Simulation summary

When TiCrSiC3 [P3m1] is calculated with MACE-MPA-0 (machine-learned potential), the min. optical phonon freq. at Γ (imag. as negative) is 89.03 cm^-1.